First-principles data

reactant complex of the gas-phase reaction Ru(chd)(CO)2 + C6H5OH → RuH(OC6H5)(chd)(CO)2, singlet; second reactant: a molecular model of a phenolic hydroxyl; surface modeled: an oxidised carbon mask, or a resist; chd: 1,3-cyclohexadiene; ωB97X-D3(BJ); entropy relative to the separated reactants at 298 K and 1 bar: -185.9 J/(mol K); length of the shorter additional bond between the reactants (Ru-C): 2.54 angstrom; Ru–C Mayer bond order (shorter extra bond linking the reactants): 0.22; Ru–C bond length for the longer additional bond between the two reactants: 2.74 angstrom; Ru-C Mayer bond index for the longer of the additional bonds between the reactant fragments: 0.15; Hirshfeld charge of the first reactant fragment: -0.10 e